crystal & system & method & remark & Hf 4f7/2 core ionization energy (relative to the vacuum level of the surface with no adsorbate, calibrated using one experimental peak) [eV] \\
\hline
HfO$_{2}$($\bar{1}$11) (monoclinic, hydroxylated, 2.3 terminal OH nm⁻² + 2.3 bridging OH nm⁻²) & surface Hf atom (bonded to 6 O, and to O of the adsorbate; 1.8 Å below the adsorbate-free surface's top heavy atom; one of 2 alike) beside reacted acetic acid (split into C2H3O2 (on Hf) and H (on O)), adsorption density 0.76 nm⁻² & PBEsol ΔSCF on r2SCAN+rVV10 geometries & its lab check passed, but had no case like this; its calibration, in a metal, may not carry over; other products may be lower; less sure for a transition metal in a compound & 21.09 \\